LiUN2 in I41/amd by r²SCAN → max. atomic moment 0.95 Bohr magnetons, saturation magnetization 0.00 T, energy change from FM to the most stable non-FM ordering -34 meV per magnetic atom
Cs2LiMnCl6 in P4/mmm by r2SCAN+U+rVV10 → max. atomic moment 3.78 Bohr magnetons, saturation magnetization 0.00 T, energy change from FM to the most stable non-FM ordering -45 meV per magnetic atom
CsKCo2O4 in P4mm by r2SCAN+U → max. atomic moment 2.70 Bohr magnetons, saturation magnetization 0.00 T
LiFe2F6 in C2 by r2SCAN+U → max. atomic moment 4.09 Bohr magnetons, saturation magnetization 0.12 T, energy change from FM to the most stable non-FM ordering -51 meV per magnetic atom
K3CrTe2 in Ibam by r2SCAN+rVV10 → max. atomic moment 4.13 Bohr magnetons, saturation magnetization 0.00 T, energy change from FM to the most stable non-FM ordering -131.2 meV per magnetic atom
Cs3Co2Fe3O10 in C2 by r2SCAN+U → max. atomic moment 3.57 Bohr magnetons, saturation magnetization 0.00 T, energy change from FM to the most stable non-FM ordering -554.4 meV per magnetic atom
hexagonal Ce2RuAl3 in P63/mmc by r²SCAN → max. atomic moment 0.83 Bohr magnetons, absolute DOS spin polarization at EF 69 %
orthorhombic CuSnVS4 in Imma by r²SCAN → max. atomic moment 1.72 Bohr magnetons, saturation magnetization 0.00 T, absolute DOS spin polarization at EF 0.0 %, energy change from FM to the most stable non-FM ordering -37 meV per magnetic atom
triclinic LiCoSO3F3 in P-1 by r2SCAN+U (remark: the magnetic order is undecided) → max. atomic moment 2.64 Bohr magnetons, saturation magnetization 0.31 T, energy change from FM to the most stable non-FM ordering 0.0 meV per magnetic atom
monoclinic MnCrO5 in C2/c by r2SCAN+U → max. atomic moment 2.66 Bohr magnetons, saturation magnetization 0.40 T, absolute DOS spin polarization at EF 100 %, energy change from FM to the most stable non-FM ordering 16 meV per magnetic atom
cubic TaCo in Pm-3m by r²SCAN → max. atomic moment 1.69 Bohr magnetons, saturation magnetization 0.74 T, absolute DOS spin polarization at EF 32 %, energy change from FM to the most stable non-FM ordering 27 meV per magnetic atom
trigonal GdAlSi2 in P-3m1 by r²SCAN → max. atomic moment 7.09 Bohr magnetons, saturation magnetization 0.00 T, absolute DOS spin polarization at EF 0.0 %, energy change from FM to the most stable non-FM ordering -28 meV per magnetic atom